r2SCAN+U predicts that VCo2O5 (#15) has a heat of formation of -1.7 eV per atom.
DFT (r2SCAN) predicts that USbAs (#129) has a volumetric mass density of 9.66 g/cc, a formation energy ΔEcp relative to the most competing phases of 23 meV atom⁻¹, a cohesive energy (E_coh) of 4.40 eV per atom and a density of states at the Fermi level of 0.27 per eV per atom. As measured, it has a density of 9.9 g/cm³ (Cu2Sb type, X-ray density, X-ray diffraction).
DFT (r2SCAN) predicts that Al5Ga4Lu3 (#123) has a magnetic moment of 0.0 Bohr magnetons per atom.
r2SCAN+rVV10 predicts that AuLaSb2 (#129) has a magnetic moment of 0.0 Bohr magnetons per atom.
r2SCAN+U+rVV10 predicts that TcMnO3 (#62) has a heat of formation of -1.9 eV per atom.
DFT (r2SCAN) gives ordered Cd0.75Zn0.25 (#166) a heat of formation of 0.1 eV per atom.
DFT (r2SCAN) predicts that ThCoS3 (#63) has a heat of formation of -1.5 eV per atom.
PBEsol+DMFT at 600 K with U = 3.7 eV, paramagnetic predicts that CsNbBr3 (P63/mmc) (u: 3.7, double counting: following, kelvin: 600) has a DMFT gap in the paramagnetic phase of 0.0 eV, a largest long-lived local moment along one axis in paramagnetic DMFT of 2.1 μ_B and a largest DMFT instantaneous on-site magnetic moment (z component) of 2.45 μ_B.
DFT (r2SCAN) gives CuCo2O4 (I41/amd) a bulk elastic modulus of 218 GPa.
HSE06 with spin-orbit coupling gives La2SeS2 (Pnma) a difference between the direct and fundamental band gaps (HSE06+SOC) of 0.00 eV and a decrease in the HSE06 bandgap on including SOC of 0.07 eV.
r2SCANh predicts that BaCuSb (P63/mmc) has a V/N of 29 Å3/atom.
DD-r2SCANH with spin-orbit coupling gives NaSbSe2 (#15) a difference between the lowest direct and fundamental band gaps (E_dir − Eg) in DD-r2SCANH of 0.02 eV.
r2SCAN+rVV10 gives FeNaO2 (#194) a computed bandgap energy of 1.1 eV.
a test of r2SCAN's magnetic order (no splitting calculated) gives RuAlO4 (#113) an average altermagnetic splitting ⟨ΔE⟩ from HSE06 of 0.000 eV.
r2SCANh gives BaBeGe2S6 (C2) a computed bandgap energy of 3.5 eV.
DFT (r2SCAN) predicts that SrSb2 (#11) has a V/N of 33 Å3/atom.